- AgPSe2 (P2_12_12_1): r²SCAN+rVV10 nearest-neighbour P–Se distance 2.26 Å, nearest-neighbour Ag–Se distance 2.56 Å
- Rb2SnTeS5 (Cmc2_1): r²SCAN+rVV10 nearest-neighbour Te–S distance 2.30 Å, nearest-neighbour Sn–S distance 2.31 Å, nearest-neighbour Rb–S distance 3.25 Å
- Mg3InSn2 (C2/c): DFT-r2SCAN nearest-neighbour Mg–In distance 2.95 Å, nearest-neighbour Mg–Sn distance 3.01 Å
- Tl2Cu2PaS4 (C2/m): DFT-r2SCAN nearest-neighbour Cu–S distance 2.31 Å, nearest-neighbour Pa–S distance 2.71 Å, nearest-neighbour Tl–S distance 3.21 Å
- MgPd4Pt2 (C2/m): DFT-r2SCAN nearest-neighbour Mg–Pd distance 2.74 Å, nearest-neighbour Pd–Pt distance 2.75 Å
- SrGa2Br4 (C2/m): r²SCAN+rVV10 nearest-neighbour Ga–Br distance 2.83 Å, nearest-neighbour Sr–Br distance 3.00 Å
- C10H10Cl2Cr2N2O6 (P2_1/c): r²SCAN+rVV10 nearest-neighbour N–H distance 1.03 Å, nearest-neighbour H–C distance 1.08 Å, smallest carbon–carbon separation d_min 1.38 Å, nearest-neighbour Cr–O distance 1.60 Å, nearest-neighbour Cr–Cl distance 2.18 Å
- Sc2Pd3Ge2 (C2/m): DFT-r2SCAN smallest germanium–germanium separation d_min 2.47 Å, nearest-neighbour Pd–Ge distance 2.48 Å, nearest-neighbour Sc–Ge distance 2.72 Å
- Ti3GeC (Pnma): DFT-r2SCAN nearest-neighbour Ti–C distance 2.07 Å, nearest-neighbour Ti–Ge distance 2.64 Å
- Zn5In2S8 (I-4m2): DFT-r2SCAN nearest-neighbour Zn–S distance 2.30 Å, nearest-neighbour In–S distance 2.44 Å
- Ca2CoPt4Ge3 (P-4m2): DFT-r2SCAN nearest-neighbour Pt–Ge distance 2.41 Å, nearest-neighbour Co–Pt distance 2.51 Å, nearest-neighbour Ca–Pt distance 3.17 Å
- Ti4SbAsN2 (P-6m2): DFT-r2SCAN nearest-neighbour Ti–N distance 2.12 Å, nearest-neighbour Ti–As distance 2.61 Å, nearest-neighbour Ti–Sb distance 2.85 Å
- SrYGa (Cmcm): DFT-r2SCAN smallest gallium–gallium separation d_min 2.64 Å, nearest-neighbour Y–Ga distance 3.04 Å, nearest-neighbour Sr–Ga distance 3.37 Å
- LaPt2Cu (R-3m): DFT-r2SCAN nearest-neighbour Pt–Cu distance 2.60 Å, nearest-neighbour La–Pt distance 3.11 Å, nearest-neighbour La–Cu distance 3.18 Å
- Na3V(CO3)(PO4) (P2_1/m): r²SCAN+U nearest-neighbour C–O distance 1.28 Å, nearest-neighbour P–O distance 1.53 Å, nearest-neighbour V–O distance 2.11 Å, nearest-neighbour Na–O distance 2.30 Å
- Ni2ScTaO6 (R3): r²SCAN+U nearest-neighbour Ta–O distance 1.93 Å, nearest-neighbour Ni–O distance 2.03 Å, nearest-neighbour Sc–O distance 2.03 Å
- NiCrO(PO4) (C2/c): r²SCAN+U nearest-neighbour P–O distance 1.53 Å, nearest-neighbour Cr–O distance 1.97 Å, nearest-neighbour Ni–O distance 2.05 Å
- Mg2Ag2Au3 (C2/m): DFT-r2SCAN nearest-neighbour Mg–Au distance 2.82 Å, nearest-neighbour Mg–Ag distance 2.83 Å
- Li2TlBi3S6 (C2/m): DFT-r2SCAN nearest-neighbour Li–S distance 2.54 Å, nearest-neighbour Bi–S distance 2.62 Å, nearest-neighbour Tl–S distance 3.05 Å
- Ta5RuRh4 (P4/mmm): DFT-r2SCAN nearest-neighbour Ta–Ru distance 2.72 Å, nearest-neighbour Ta–Rh distance 2.78 Å
- Fr2Ba2(CO3)3 (I213): DFT-r2SCAN nearest-neighbour C–O distance 1.29 Å, nearest-neighbour Ba–O distance 2.74 Å, nearest-neighbour Fr–O distance 3.18 Å
- RbTlTe5 (Cm): r²SCAN+rVV10 smallest tellurium–tellurium separation d_min 2.81 Å, nearest-neighbour Tl–Te distance 3.46 Å, nearest-neighbour Rb–Te distance 3.64 Å
- K3Cu2NiBr9 (P-3m1): r²SCAN+U+rVV10 nearest-neighbour Cu–Br distance 2.53 Å, nearest-neighbour Ni–Br distance 2.53 Å, nearest-neighbour K–Br distance 3.59 Å
- La2Ni3P4 (P-4m2): DFT-r2SCAN nearest-neighbour Ni–P distance 2.30 Å, nearest-neighbour La–Ni distance 2.95 Å
- Y3ZnGa3Ge2 (P-62m): DFT-r2SCAN nearest-neighbour Zn–Ga distance 2.69 Å, nearest-neighbour Ga–Ge distance 2.74 Å, nearest-neighbour Y–Zn distance 2.82 Å
- MgPd9Te2 (P4/mmm): DFT-r2SCAN nearest-neighbour Pd–Te distance 2.78 Å, nearest-neighbour Mg–Pd distance 2.80 Å, smallest palladium–palladium separation d_min 2.80 Å
- Rb2AuF4 (P4/mmm): DFT-r2SCAN nearest-neighbour Au–F distance 2.09 Å, nearest-neighbour Rb–F distance 2.92 Å
- Ba2Pd2As (C2/m): r²SCAN+rVV10 nearest-neighbour Pd–As distance 2.52 Å, nearest-neighbour Ba–Pd distance 3.12 Å
- Sc5Pt6Al (Immm): DFT-r2SCAN nearest-neighbour Pt–Al distance 2.72 Å, nearest-neighbour Sc–Pt distance 2.78 Å
- barium imide (BaNH) (Cmcm): DFT-r2SCAN nearest-neighbour N–H distance 1.04 Å, nearest-neighbour Ba–N distance 2.54 Å
- W3Mo (Fm-3m): DFT-r2SCAN nearest-neighbour W–Mo distance 2.74 Å, smallest tungsten–tungsten separation d_min 2.74 Å
- Au8ZnAl2 (C2/m): DFT-r2SCAN nearest-neighbour Au–Al distance 2.62 Å, nearest-neighbour Au–Zn distance 2.64 Å